Simulation summary

According to DFT-PBE, Ba2PbTi3O9 (P3m1, trigonal) has a highest phonon frequency at q = 0 for the cell used in the calculation of 758.8 cm-1.
According to DFT-PBE, the (100) facet of BaSrHfZrO6 (I-4, tetragonal) (slab thickness = 5.9 Å) has an electron affinity (EA) of 1.4 eV.
At the DFT-PBE level, Al substituting for Si in Si4Ge3C (P-43m) (1 in 16) shows a lattice parameter a of 5.308 Å, an average distance from the impurity site to its closest neighbour of 2.083 Å and a relative change in volume per atom of 0.515 %.
According to DFT-HSE06, ScGaN2 (R-3m, rhombohedral) has a computed largest energy gap near the Fermi level of 2.668 eV and a computed HOMO-LUMO gap of 2.668 eV.